MACE-MPA-0 (machine-learned potential) gives Ca3AgGa2 (space group P4/mmm) (remark: without LO-TO splitting) a highest optical phonon frequency at Γ of 166 cm⁻¹.
HSE gives Ca$_2$GeSnZn$_2$ (space group P$\bar{6}$m2) a lowest Γ-point phonon frequency excluding acoustic modes (imaginary reported as negative) of 11.34 cm⁻¹.
BEEF-vdW gives Al$_4$In$_2$P$_3$Sb$_3$ (space group P3m1) (under biaxial strain of -2% in the (11$\bar{2}$0) plane) an E$_{strained}$ − E$_{unstrained}$ of 7.733 meV/atom and a mean in-plane normal stress in the tension-positive convention of -2.300 GPa.
MACE-MPA-0 (machine-learned potential) predicts that CsTlCaBrI3 (space group Imm2) has an average volume per atom of 47 Å³ per atom.
GGA-PBEsol predicts that Ge$_3$HfO$_8$ (space group P2/m) (remark: without LO-TO splitting) has a highest optical phonon frequency at Γ of 814 cm⁻¹.
HISS+SOC predicts that Bi$_4$CdGa$_4$Te (space group R3m) (under biaxial strain of +3% in the (11$\bar{2}$0) plane) has an average volume per atom of 34 Å³ per atom.
r²SCAN gives Ga$_2$Rh (space group I4/mcm) (remark: doubtful) a lowest Γ-point phonon frequency excluding acoustic modes (imaginary reported as negative) of 111.5 cm⁻¹.
r²SCAN predicts that LaMo$_2$NSi$_2$ (space group I4/mmm) has a c-axis resistivity–mean free path product of 102.7 10⁻¹⁶ Ω m².